DFT results

Q: What does MPB, on r2SCAN with the gap of HSE06 give for Sr3Ca2YAlSn5O18 (P3)?
A: The shortest wavelength with anomalous dispersion in a waveguide is 622 nm.